First-principles data

formula & symmetry & system & functional & Young's modulus E in the linear elastic regime [GPa] \\
\hline
TiAl intermetallic & P4/mmm & CuAu-type (L1₀), [110] tension under uniaxial stress & DFT (r2SCAN) & 169 \\